Computed values

According to r2SCAN, brittle cleavage parallel to the (001) crystallographic plane of O2Ti (space group P42/mnm, #136) (tetragonal rutile structure, split between adjacent atomic planes spaced 1.48 Å apart, each face exposing both titanium and oxygen) has a rigid separation energy (at a rigid opening of 0.15 Å) of 0.202 J/m², a rigid separation energy (at a rigid opening of 0.3 Å) of 0.673 J/m², a rigid separation energy (at a rigid opening of 0.45 Å) of 1.255 J/m², a rigid separation energy (at a rigid opening of 0.49 Å) of 1.417 J/m², a rigid separation energy (at a rigid opening of 0.6 Å) of 1.859 J/m² and a rigid separation energy (at a rigid opening of 0.8 Å) of 2.609 J/m².

According to r2SCAN, brittle cleavage parallel to the (0001) crystallographic plane of Os (space group P63/mmc, #194) (interlayer spacing 2.16 Å at the cleavage plane) has a rigid separation energy (at a rigid opening of 1.4 Å) of 5.170 J/m², a rigid separation energy (at a rigid opening of 1.9 Å) of 5.995 J/m², a rigid separation energy (at a rigid opening of 2.6 Å) of 6.452 J/m², a rigid separation energy (at a rigid opening of 3.6 Å) of 6.628 J/m² and a rigid separation energy (rigidly separated, far apart) of 6.674 J/m².

At the r2SCAN+rVV10 level, brittle cleavage parallel to the (10-10) crystallographic plane of S2Zr (space group P-3m1, #164) (1T, fracture plane between atomic planes 1.06 Å apart, S termination on both cleaved faces) shows a rigid separation energy (at a rigid opening of 0.15 Å) of 0.068 J/m², a rigid separation energy (at a rigid opening of 0.3 Å) of 0.229 J/m², a rigid separation energy (at a rigid opening of 0.45 Å) of 0.435 J/m², a rigid separation energy (at a rigid opening of 0.53 Å) of 0.552 J/m², a rigid separation energy (at a rigid opening of 0.6 Å) of 0.654 J/m² and a rigid separation energy (at a rigid opening of 0.8 Å) of 0.932 J/m².

At the r2SCAN level, brittle cleavage parallel to the (01-12) crystallographic plane of Al3Ir (space group P63/mmc, #194) (Na3As-type phase, cut through a 0.89 Å interlayer gap, Ir and Al atoms in the outermost plane of each half) shows a rigid separation energy (at a rigid opening of 1.4 Å) of 2.716 J/m², a rigid separation energy (at a rigid opening of 1.9 Å) of 3.152 J/m², a rigid separation energy (at a rigid opening of 2.6 Å) of 3.416 J/m², a rigid separation energy (at a rigid opening of 3.6 Å) of 3.547 J/m² and a rigid separation energy (rigidly separated, far apart) of 3.606 J/m².